With HSE06 hybrid DFT, we obtain for CdZn4S2Te3 (space group R3m) (+0.8% biaxial strain in the (10-10) plane) a theoretical band gap of 1.3 eV. Calculations on monoclinic MgAs2O6 (space group C2/m) (in the unit cell of MgV2O6) with HSE12s+SOC yield a theoretical band gap of 4.6 eV. Calculations on orthorhombic In2Ga2N3As (space group Pmm2) (under biaxial strain of +3.6% in the (010) plane) with HSE06 hybrid DFT yield a theoretical band gap of 0.0 eV. Calculations on orthorhombic Y6Zn3AlGa2 (space group Immm) (+3.6% [001] uniaxial strain) with MS1 yield a theoretical band gap of 0.0 eV. With DFT (PBEsol), we obtain for cubic Mg2Si (space group Fm-3m) (under an applied pressure of 6 GPa) a theoretical band gap of 0.0 eV. As measured, Mg2Si (antifluorite, Fm-3m) at ambient pressure has a band gap of 0.77 eV (0 K, indirect). Calculations on L12 AlCu3 (space group Pm-3m) with rVV10 yield a theoretical band gap of 0.0 eV. With LDA+U, we obtain for triclinic MnSc2S2Se2 (space group P1) a theoretical band gap of 1.8 eV. With LDA+U, we obtain for tetragonal Sr2MnSnO6 (space group I4/m) (under biaxial strain of +1.2% in the (001) plane) a theoretical band gap of 0.4 eV.